Simulation summary

Task: estimate the MACE-MPA-0 (machine-learned potential) result for Mg2LiIr3In2 in P-4m2.
Answer: bulk modulus B 124 GPa

Q: What does DFT-PBEsol give for In5ScN6 in P31m?
A: The bulk modulus B is 138 GPa.

Task: estimate the MACE-MPA-0 (machine-learned potential) result for Al1 Ga1 In2 Sb4 in Pmm2.
Answer: bulk modulus B 46 GPa

Q: What does DFT-r2SCAN give for Si1 Sn5 in P-3m1?
A: The bulk modulus B is 48 GPa.

Task: estimate the PET-OMat-S (machine-learned potential) result for C4 Nb1 Ta3 in Pm-3m.
Answer: bulk modulus B 311 GPa

Task: estimate the PET-OMat-S+D3(BJ) (machine-learned potential) result for Ga1 In1 Se1 Te1 in P-6m2.
Answer: bulk modulus B 28 GPa

Task: estimate the DFT-PBE result for Al1 As1 Bi1 In1 in Pm.
Answer: bulk modulus B 43 GPa

Q: What does DFT-r2SCAN give for α-Sn in Fd-3m?
A: The bulk modulus B is 44 GPa.
When it is measured, the bulk modulus is 42.5 GPa (semiconducting form).

Q: What does EAM (force field) give for Ni2 Pd1 in P-3m1?
A: The bulk modulus B is 144 GPa.

Q: What does PET-OMat-S (machine-learned potential) give for Ge3 Hf3 N8 in R3 (remark: doubtful: the cell is unstable against strain in DFT)?
A: The bulk modulus B is 148 GPa.

Q: What does DFT-PBEsol give for anti-Ruddlesden-Popper Ca4Sb2O?
A: The bulk modulus B is 54 GPa.

Task: estimate the PET-OMAD-S (machine-learned potential) result for Mo3 Si5 Ti3 in Cm.
Answer: bulk modulus B 160 GPa

Task: estimate the PET-MAD-S 1.6 (machine-learned potential) result for C5 Si3 Ti2 in R3m.
Answer: bulk modulus B 186 GPa

Q: What does DFT-PBE give for Al1 Ru2 Ta1 in P4/mmm?
A: The bulk modulus B is 229 GPa.

Task: estimate the DFT-r2SCAN result for SnSi2 in P3m1.
Answer: bulk modulus B 72 GPa

Task: estimate the MACE-MPA-0 (machine-learned potential) result for Mo1 N3 Ti1 Zr1 in P3m1.
Answer: bulk modulus B 241 GPa

Q: What does Stillinger-Weber (force field) give for Cd4 Se1 Te6 Zn3 in R3m?
A: The bulk modulus B is 49 GPa.

Q: What does PET-OMat-S (machine-learned potential) give for Mo1 Rh3 Zr2 in R-3m?
A: The bulk modulus B is 191 GPa.

Q: What does DFT-PBE give for Re2 Ta1 in I4/mmm?
A: The bulk modulus B is 308 GPa.

Q: What does DFT-PBE give for cubic RbPbBr3 in Pm-3m?
A: The bulk modulus B is 19 GPa.

Task: estimate the DFT (LDA) result for zinc-blende CdSe in F-43m.
Answer: bulk modulus B 58 GPa
As measured, CdSe (P63mc) has a bulk modulus of 53 GPa.

Task: estimate the PET-OMat-S (machine-learned potential) result for Se2 Sn3 Te1 in P-3m1.
Answer: bulk modulus B 44 GPa

Q: What does PET-OMat-S (machine-learned potential) give for Co2 Cu1 Ni2 in R3m?
A: The bulk modulus B is 185 GPa.

Q: What does CHGNet 0.3.0 (machine-learned potential) give for rock-salt CdTe in Fm-3m?
A: The bulk modulus B is 48 GPa.
Experimentally, it has a bulk modulus of 68.7 GPa (6-coordinate, high-pressure phase).